Calculated properties

Within rev-vdW-DF2, NH₂ adsorbate on Ru(0001) predosed with 1.3 hfac per square nanometre (1.59 nm² cell, hfac: hexafluoroacetylacetonate) is found to have a q_ads (Bader) of -0.29 e, a change in work function due to adsorption of -0.22 eV and a maximum harmonic vibrational wavenumber of the adsorbate of 3403 cm^-1.